Task: estimate the HSE06-D3(BJ)//r2SCAN+rVV10 with a ωB97M-V cluster correction result for the reaction O-Mg(C5H5)* + H2 → O-MgH* + CpH (co-reactant's ligand exchange; following O-H* + MgCp2 → O-Mg(C5H5)* + CpH; the grafted Mg is bonded to one O and one OH of the surface) on α-cristobalite SiO2(101) with 4.9 single silanols per nm² (1.63 nm² cell) (remark: not checked against measurements).
Answer: E_ads before reaction (negative = bound) -0.07 eV, ΔE_rxn (separated reactants → separated products) 1.22 eV, energy change on going from infinitely separated reactants to surface-bound products, before any desorb 0.54 eV and energy cost of releasing the product molecule from the surface into the gas phase 0.68 eV

Q: What does RPBE//r2SCAN+rVV10 give for the reaction ZnEt2 → ZnEt* + Et* (dissociative adsorption) on bare Ge(100), with buckled dimers (p(2×2)) (1.28 nm² cell) (remark: not checked against measurements)?
A: The reactant adsorption energy (negative if bound) is 0.42 eV, the reaction energy ΔE, separated reactants → product is -1.01 eV and the best-site reaction energy, separated reactants to product (best of the sites found) is -1.09 eV.

Task: estimate the RPBE//r2SCAN+rVV10 result for the etch step (*N)SiCl3 + HCl(g) → *NH + SiCl4(g) (HCl breaking the last Si-N back bond; once the site has reacted with 2 HCl) on β-phase Si3N4 (0001) surface functionalized with chlorine at 6.0 atoms/nm² and NH at 6.0 groups/nm² (cell area 1.50 nm²) (remark: not checked against measurements; includes the strain of a crowded layer).
Answer: E_ads of the reactant (negative if bound) 0.06 eV, ΔE (separated reactants → separated products) -1.97 eV, final-state energy relative to the separated reactants (products still adsorbed) -1.76 eV and energy required to desorb the volatile reaction product -0.21 eV

Task: estimate the HSE06-D3(BJ)//r2SCAN+rVV10 with a ωB97M-V cluster correction result for the reaction Si-H* + Cu(dmap)2 → Si-Cu(dmap)* + Hdmap (ligand exchange on a hydrogen-ended surface; dmap = 1-dimethylamino-2-propoxo) on H-passivated Si(100)-(2×1), each dimer atom bonded to one H (1.18 nm² supercell) (remark: not checked against measurements).
Answer: reactant adsorption energy (negative if bound) -0.80 eV, ΔE_rxn from the separated reactants to the separated products 0.49 eV, reaction energy excluding product desorption (separated reactants to adsorbed products) -0.78 eV and E_des (product) 1.27 eV